First-principles data

* Sn3ZnO4 (space group Amm2): SevenNet-0+D3(BJ) (machine-learned potential) (remark: doubtful: it relaxed to a cell whose proportions differ from the given one's by over 8%) lowest optical phonon at the zone centre (negative if imaginary) 10.11 cm⁻¹
* Ti3Fe4Ga (space group P4/mmm): MACE-MPA-0 (machine-learned potential) lowest optical phonon at the zone centre (negative if imaginary) 97.53 cm⁻¹
* SrMg2PtSi (space group I4mm): PET-OMat-S (machine-learned potential) lowest optical phonon at the zone centre (negative if imaginary) 90.18 cm⁻¹
* VWSn (space group I4/mmm): DFT (PBEsol) lowest optical phonon at the zone centre (negative if imaginary) 59.94 cm⁻¹
* ordered In0.2Ga0.2Al0.6P (space group Imm2): DFT (PBEsol) lowest optical phonon at the zone centre (negative if imaginary) 63.67 cm⁻¹
* Cd2HgS2Se (space group Imm2): DFT (PBEsol) lowest optical phonon at the zone centre (negative if imaginary) 27.25 cm⁻¹
* Sr2In3 (space group Fdd2): DFT (PBEsol) lowest optical phonon at the zone centre (negative if imaginary) 49.69 cm⁻¹
* K3WS4 (space group I-43m): MACE-MPA-0 (machine-learned potential) lowest optical phonon at the zone centre (negative if imaginary) 23.42 cm⁻¹